* rutile TiO2/SnO2 (110) superlattice, space group Pm, stress-free 1/3 cation-layer sequence, a ≤ b along the ideal rutile cell axes: PBEsol (remark: not checked against measurements; undoped rutile TiO2 comes out much too soft) polar displacement parallel to a averaged over titanium sites 0.141 angstrom, site-averaged Ti polar displacement δ_b 0.141 angstrom, mean polar off-centring of titanium along the c axis 0.055 angstrom, formal-charge ionic polarization 9.9 μC cm⁻²
* pristine Cu(111), reaction Ta(NMe2)5 → C10H29N5Ta* + H* (by C-H scission; Ta(NMe2)5 = pentakis(dimethylamido)tantalum) at a full inhibitor layer of acetylacetone (enol) (bound by Hacac → C5H7O2* + ½ H2; 2.7 per nm²), less one molecule per cell,, surface cell area 1.48 nm²: r2SCAN+rVV10 (remark: not checked against measurements; a product has no bond to the surface, and might desorb; the inhibitors move aside, over an unknown barrier) ΔE, separated reactants → adsorbed products -0.45 eV
* hydroxyl-covered monoclinic HfO2(-111) with OH densities of 2.3 nm⁻² (terminal) and 2.3 nm⁻² (bridging), Cl atom (bonded to Hf of the surface) of reacted SOCl2 (split into ClOS (on Hf and O) and Cl (on Hf)), areal coverage of 0.76 per square nanometer: PBEsol ΔSCF on r2SCAN+rVV10 geometries (remark: not checked against measurements; other products may be lower) Cl 2p3/2 core-electron binding energy shift (ΔCEBE) relative to Cl bound to S in an isolated SOCl2 molecule -3.17 eV
* gas-phase electron–LaHCl2 collision process yielding the LaHCl⁺ fragment ion, a neutral Cl atom and 2 free electrons: PBE0-D3(BJ)//ωB97X-D3(BJ) (remark: not checked against measurements) thermochemical threshold at 0 K 11.06 eV
* one cadmium atom on a free-standing, defect-free graphene sheet, activated state for permeation through the membrane: r2SCAN+rVV10 out-of-plane distance from the center plane of the sheet 0.18 angstrom, Bader charge of Cd 0.94 e, atomic moment of cadmium by Hirshfeld analysis 0.04 μB, net spin moment 0 μB, shortest Cd–C distance d_min 2.02 angstrom, sheet deformation energy 13.79 eV
* gas-phase ion-pair formation e⁻ + TiF4(PMe3) → TiF3(PMe3)⁺ + F⁻ + e⁻: PBE0-D3(BJ)//ωB97X-D3(BJ) (remark: not checked against measurements) thermochemical threshold at 0 K 8.46 eV
* amorphous SiO2 with 4.1 OH per nm², reaction O-H* + AlMe2(OiPr) → O-AlMe(OiPr)* + CH4 (AlMe2(OiPr) = isopropoxodimethylaluminium) at a full inhibitor layer of (dimethylamino)trimethylsilane (bound by SiMe3(NMe2) + H* → SiC3H9* + C2H7N; 2.8 per nm²), less one molecule per cell,, 1.45 nm² cell: rev-vdW-DF2//r2SCAN+rVV10 (remark: not checked against measurements; an unconfirmed saddle; one patch of a glass that a learned potential made; the slab has a lower form) E_TS − E(separated reactants) -0.25 eV, transition-state energy relative to the adsorbed state 0.66 eV, ΔE‡ shift of the TS level by the inhibitor (inhibited − uninhibited, best site on each) 0.77 eV
* rutile TiO2, aluminum on the titanium site next to a vacancy on the oxygen sublattice, charge +2, spin 1/2, about C1 symmetry, nucleus: Ti with 6 O at 1.86 to 2.08 Å, 4.31 Å from the atom with the most spin: HSE06 d-orbital spin population in the atom's PAW sphere 0.001 electrons
* HfSiO4 (I41/amd), Mg on Hf's site, in the growth that favours it most, with chemical potentials relative to the elements of -5.11 eV for Mg and -9.38 eV for Hf: r2SCAN with HSE06 band edges + a polaron self-interaction correction (remark: not checked against measurements) ΔE_f(q = -1) with the Fermi energy at the VBM 5.64 eV
* gas-phase oxidative addition Mo(CH2CHCH2)Cp(CO) + HCl → MoH(CH2CHCH2)CpCl(CO): PW6B95-D3(BJ)//ωB97X-D3(BJ) (remark: the same calculation in ωB97M-V missed its lab check on transition metals' reaction enthalpies; a species has a lower, rearranged form) Δ_rH(298 K) -121.6 kJ mol⁻¹
* InGaZnO4 (P2/m), vacancy on the oxygen sublattice, ordered-cation model, ground-state structure for each q: DD-r2SCAN (remark: not checked against measurements) lowest principal elastic dipole moment at charge 0 (positive sign: defect expands the lattice) -9.0 eV, middle principal value of the elastic dipole tensor P_ij at q = 0 (positive = expands the crystal) -8.9 eV, largest principal value of the elastic dipole tensor in charge state 0 (positive for lattice expansion) -1.8 eV
* aqueous reaction H3PO4 + H4O6Si2 (SMILES O[Si]1(O)O[Si](O)(O)O1) → Si(OH)2(OSi(OH)3)(OP(O)(OH)2), undissociated solutes at 1 mol L⁻¹ in pure water, no explicit solvent molecules: PBE0-D3(BJ)/SMD//B3LYP-D4 (remark: checked against only a few measurements) free-energy change ΔG from reactants to products at 25 °C -83.4 kJ mol⁻¹
* reaction Ta((CH3)3CN)(NH3)* → Ta((CH3)3CNH)(NH2)* on N-terminated ε-TaN(10-11): r2SCAN+rVV10//rev-vdW-DF2 (remark: the same calculation in rev-vdW-DF2 missed its lab check; a much lower path may exist) activation energy from the adsorbed reactant 1.31 eV
* RhCl2 adsorbed on Rh(211) precovered with 5.6 CO per nm², 1.07 nm² cell: r2SCAN+rVV10//rev-vdW-DF2 (remark: the same calculation in rev-vdW-DF2 missed its lab check on clean surfaces; the slab's lower magnetic state isn't used) formation energy w.r.t. Rh(s) + HCl(g) + H2(g) -2.25 eV, shift in adsorption energy vs. the clean surface (positive if weaker) 0.55 eV
* two-atom system of uncharged O and Mg in free space, lowest electronic state found, relative to the separated-atom limit: scalar-relativistic Hartree-Fock (remark: not checked against measurements) E_int at R = 0.07 Å 12400.4 eV, E_int at R = 0.1 Å 7352.9 eV, E_int at R = 0.125 Å 5160.9 eV, E_int at R = 0.15 Å 3811.1 eV, E_int at R = 0.2 Å 2307.7 eV, E_int at R = 0.25 Å 1513.1 eV
* monoclinic Ga2O3, tin on the gallium site, Ga site (6 × O, 1.94–2.07 Å), q = +1: r2SCAN (remark: such values missed their lab check) initial-state O 1s core-level binding-energy shift relative to the perfect crystal, averaged over 3 atoms 2.0 Å from the defect center 0.77 eV, initial-state O 1s core-level binding-energy shift relative to the perfect crystal, averaged over 3 atoms 2.1 Å from the defect center 0.70 eV, initial-state ΔBE(O 1s) vs. defect-free crystal (single atom at r = 3.4 Å from defect center) 0.44 eV